First-principles data

Within DFT-LDA, NaO2Cl [Cmcm] (remark: without LO-TO splitting) is found to have a highest zone-center phonon of 791 cm⁻¹.
In4Al3P6Sb [R3m] was studied in PET-OMat-S (machine-learned potential), where its bulk modulus equals 62 GPa.
Cs2KHS2O8 [C2/m] was studied in DFT (PBEsol), where its formation energy equals -1.8 eV per atom.
Within r2SCAN meta-GGA, Al4SiS4 [Cc] is found to have a volume of 21 Å³ per atom.